First-principles data

[DFT-r2SCAN] Ti (P6₃/mmc), H hopping between interstitial positions, H in 3-fold Ti coordination at the rate-determining saddle point for three-dimensional diffusion (remark: rough, from a coarse k-mesh): relaxation volume = 4.6 Å³
[DFT-r2SCAN] GaAs (F-43m), glide on (111) with slip vector 1/2[1-10], shuffle set, 3% compressive strain normal to the slip plane, including work against the constant normal stress (remark: not checked against measurements): unstable stacking fault energy (relaxed only along the normal) = 1376 mJ/m², fraction of the slip at the energy's maximum (relaxed only along the normal) = 0.5, greatest restoring stress (relaxed only along the normal) = 11.65 GPa